Simulation summary

GGA-PBEsol predicts that Mo$_{6}$AlPt intermetallic (Pm-3, no. 200) has a volume of 15.1 Å³/atom.
PET-OMat-S (machine-learned potential) predicts that the yttrium scandium nitride YSc$_{2}$N$_{3}$ (P-3m1, no. 164) has a volume of 12.6 Å³/atom.